Calculated properties

compound & symmetry & case & theory & remark & result \\
\hline
monoclinic Cd$_2$SO$_6$H$_2$ & C2/c, #15 & interstitial cadmium, optimal growth conditions for forming the defect & r2SCAN with HSE06 band edges & further charges may be stable & defect formation energy of the +1 charge state for E$_F$ at the valence band edge -0.02 eV \\
monoclinic TiMg$_3$BaN$_4$ & Cm, #8 & barium vacancy, optimal growth conditions for forming the defect & r2SCAN with HSE06 band edges & - & defect formation energy of the +2 charge state for E$_F$ at the valence band edge 3.71 eV \\
orthorhombic W$_3$Sc$_2$O$_{12}$ & - & scandium antisite on the tungsten site, position 8d, fractional coordinates 0.14, 0.4, 0.38, growth limit with the lowest E$_{form}$ for this defect & r2SCAN with HSE06 band edges & further charges may be stable & defect formation energy of the +1 charge state for E$_F$ at the valence band edge 3.88 eV; defect formation energy of the 0 charge state for E$_F$ at the valence band edge 5.97 eV; defect formation energy of the -1 charge state for E$_F$ at the valence band edge 9.08 eV; defect formation energy of the -2 charge state for E$_F$ at the valence band edge 12.35 eV; defect formation energy of the -3 charge state for E$_F$ at the valence band edge 15.51 eV \\
hexagonal Ba$_3$Te$_2$O$_9$ & P6$_3$/mmc, #194 & arsenic-on-tellurium substitution, optimal growth conditions for forming the defect & r2SCAN with HSE06 band edges & further charges may be stable & defect formation energy of the 0 charge state for E$_F$ at the valence band edge 2.56 eV; defect formation energy of the -1 charge state for E$_F$ at the valence band edge 4.08 eV \\